Calculated properties

## Ga-doped a-Ti0.33Si0.67/Si contact (sample 2, dopant on Si site 1 in plane 2, with 4 Si neighbors)
r2SCAN (VASP, unrelaxed) results
segregation energy relative to the bulk: -0.27 eV
electron barrier height shift: 0.343 eV

## In for Si in plane 3 (site 1, with 4 Si as neighbours) at a contact of amorphous Ti0.50Si0.50 on Si, sample 3
PET-MAD (a learned potential, unrelaxed) results
segregation energy relative to the bulk: -0.501 eV

## Sn for Si in plane 5 (site 1, with 4 Si as neighbours) at a contact of amorphous Mo0.33Si0.67 on Si, sample 2
HSE06+SOC results
segregation energy relative to the bulk: 0.112 eV
electron barrier height shift: -0.0157 eV

## Sn for Si in plane 4 (site 8, with 4 Si as neighbours) at a contact of amorphous Ti0.50Si0.50 on Si, wide sample 9
r2SCAN (VASP, relaxed) results
segregation energy relative to the bulk: -0.0937 eV
electron barrier height shift: -0.0102 eV
volume increase due to the dopant: 7.50 Å3

## Sb for Ge in the film (site 5, with 7 Ti as neighbours) at a contact of amorphous Ti0.62(Si,Ge)0.38 on Si0.5Ge0.5, sample 2
PET-MAD (a learned potential, unrelaxed) results
segregation energy relative to the bulk: -1.37 eV

## B-doped a-Ti0.50(Si,Ge)0.50/Si0.5Ge0.5 contact sample 13 (dopant on Si site 1, plane 1, coordination: 2 Ge + 2 Si)
PET-MAD (a learned potential, unrelaxed) results
segregation energy relative to the bulk: -0.21 eV

## B-doped a-Ti0.50Si0.50/Si contact (sample 14, dopant on Si site 1 in plane 3, with 4 Si neighbors)
r2SCAN (VASP, relaxed) results
segregation energy relative to the bulk: -0.401 eV
electron barrier height shift: 0.358 eV
volume increase due to the dopant: -10.0 Å3

## Sb for Si in the film (site 10, with 4 Ti and 3 Si as neighbours) at a contact of amorphous Ti0.50Si0.50 on Si, wide sample 10
r2SCAN (VASP, relaxed) results
segregation energy relative to the bulk: -1.11 eV
electron barrier height shift: -0.029 eV
volume increase due to the dopant: 9.00 Å3

## interstitial Ga in the amorphous film of an a-Ti0.50(Si,Ge)0.50/Si0.5Ge0.5 contact (site 1, 3 Ge and 2 Si neighbors, sample 15)
PET-MAD (a learned potential, unrelaxed) results
segregation energy relative to the bulk: 0.815 eV

## As-doped a-Ti0.50Si0.50/Si contact (sample 11, dopant on Si site 2 in plane 4, with 4 Si neighbors)
r2SCAN (VASP, unrelaxed) results
segregation energy relative to the bulk: -0.334 eV
electron barrier height shift: -0.464 eV

## Al-doped a-Ti0.50(Si,Ge)0.50/Si0.5Ge0.5 contact sample 11 (dopant on Si site 2, plane 2, coordination: 3 Ge + 1 Si)
r2SCAN (our DFT code, unrelaxed) results
segregation energy relative to the bulk: -0.325 eV
electron barrier height shift: 0.775 eV

## P_Si defect at film site 1 of Si/a-Ni0.50Si0.50 interface sample 3 (coordination environment: 1 Ni, 3 Si)
PET-MAD (a learned potential, unrelaxed) results
segregation energy relative to the bulk: -0.181 eV

## As substituting for Si in atomic layer 1 (site 3, coordinated by 2 Ti, 2 Ge and 2 Si) in sample 4 of an amorphous Ti0.33(Si,Ge)0.67 contact on Si0.5Ge0.5
r2SCAN (VASP, relaxed) results
segregation energy relative to the bulk: -0.48 eV
electron barrier height shift: -0.0759 eV
volume increase due to the dopant: 2.73 Å3

## a-Ti0.50(Si,Ge)0.50/Si0.5Ge0.5 (wide contact sample 9, dopant: Sn on Ge, plane 2, site 5, NN: 3 Ge, 1 Si)
r2SCAN (VASP, relaxed) results
segregation energy relative to the bulk: -0.337 eV
electron barrier height shift: -0.0349 eV
volume increase due to the dopant: 6.22 Å3

## Se-doped a-Ti0.50Si0.50/Si contact (sample 12, dopant on Si site 1 in plane 1, with 4 Si neighbors)
PET-MAD (a learned potential, unrelaxed) results
segregation energy relative to the bulk: -1.05 eV

## C for Si in the film (site 2, with 2 Ti, 1 Ge and 2 Si as neighbours) at a contact of amorphous Ti0.33(Si,Ge)0.67 on Si0.5Ge0.5, sample 2
r2SCAN (VASP, relaxed) results
segregation energy relative to the bulk: -0.611 eV
electron barrier height shift: -0.0758 eV
volume increase due to the dopant: -13.5 Å3

## phosphorus impurity in a cavity of the amorphous Ti0.50Si0.50 overlayer at its contact with the silicon substrate (site 3, neighbouring 4 Ti and 4 Si, sample 17)
PET-MAD (a learned potential, unrelaxed) results
segregation energy relative to the bulk: 2.98 eV

## sample 5 of the a-Ti0.50(Si,Ge)0.50/Si0.5Ge0.5 contact stack with Se in place of Ge in the film (site 2, coordination shell of 1 Ti, 2 Ge and 2 Si)
PET-MAD (a learned potential, unrelaxed) results
segregation energy relative to the bulk: -0.965 eV

## C at void site 2 (no neighbors) in the film of an a-Ti0.33Si0.67/Si contact (sample 4)
r2SCAN (VASP, relaxed) results
segregation energy relative to the bulk: -0.144 eV
electron barrier height shift: -0.0533 eV
volume increase due to the dopant: -9.44 Å3

## P for Si in plane 3 (site 1, with 1 Ge and 3 Si as neighbours) at a contact of amorphous Ti0.50(Si,Ge)0.50 on Si0.5Ge0.5, wide sample 10
r2SCAN (VASP, relaxed) results
segregation energy relative to the bulk: -0.716 eV
electron barrier height shift: -0.306 eV
volume increase due to the dopant: -0.814 Å3

## aluminum replacing silicon at site 1 (surrounded by 1 Ti and 4 Si) in atomic plane 2 of sample 11 of an amorphous Ti0.50Si0.50 contact on silicon
r2SCAN (VASP, relaxed) results
segregation energy relative to the bulk: -1.21 eV
electron barrier height shift: 0.0642 eV
volume increase due to the dopant: -0.386 Å3

## B-doped a-Co0.50Si0.50/Si contact (sample 3, dopant on Si site 1 in plane 4, with 4 Si neighbors)
r2SCAN (VASP, relaxed, k points: 4) results
segregation energy relative to the bulk: -0.246 eV
electron barrier height shift: 0.704 eV
volume increase due to the dopant: -9.78 Å3

## S_Si defect at film site 5 of Si/a-Ti0.50Si0.50 interface sample 6 (coordination environment: 6 Ti, 2 Si)
HSE06+SOC results
segregation energy relative to the bulk: -2.47 eV
electron barrier height shift: -0.0239 eV

## Ge-site In impurity in the amorphous overlayer of the Ti0.50(Si,Ge)0.50/Si0.5Ge0.5 contact (wide sample #3, site #17, neighbors Ti ×5, Ge ×1, Si ×3)
r2SCAN (VASP, unrelaxed) results
segregation energy relative to the bulk: 0.243 eV
electron barrier height shift: -0.0032 eV

## arsenic impurity in a cavity of the amorphous Ti0.50Ge0.50 overlayer at its contact with the germanium substrate (site 1, neighbouring 3 Ti and 5 Ge, sample 1)
r2SCAN (VASP, unrelaxed, k points: 4) results
segregation energy relative to the bulk: 0.396 eV
electron barrier height shift: -0.0441 eV

## S_Ge substitutional defect with 1 Ti, 1 Ge and 2 Si nearest neighbors at site 4 in plane 1 of Si0.5Ge0.5/a-Ti0.50(Si,Ge)0.50 interface sample 15
PET-MAD (a learned potential, unrelaxed) results
segregation energy relative to the bulk: -1.10 eV

## Sn-doped a-Zr0.50Si0.50/Si contact (sample 2, dopant on Si site 1 in plane 4, with 4 Si neighbors)
r2SCAN (VASP, relaxed, force limit: 0.01, spin orbit: False) results
segregation energy relative to the bulk: 0.109 eV
electron barrier height shift: -0.0194 eV
volume increase due to the dopant: 7.19 Å3